| Crystal | System | Functional | Remark | Effective coordination number averaged over Mg sites | Average Mg–ligand distance in the first coordination shell [Å] | Average q_Bader(Mg) [e] | Smallest separation between magnesium and a vacant oxygen site [Å] | Average bond vector change in regions remote from the dopants [Å] |
|---|---|---|---|---|---|---|---|---|
| free-standing ZrO2 slab (parent phase: polar orthorhombic Pca21, orientation: (001), cation layers: 6) | polar axis [001], (1×2) surface cell of 53 Å² with 2 × (OH⁻ adsorbed on the P+ surface, H⁺ on the P− surface) and 1 Mg_Zr + 1 V_O, dopants at the slab center | r2SCAN+rVV10 | not checked against measurements; the doped film is only metastable | 5.0 | 2.119 | 1.71 | 2.11 | 0.10 |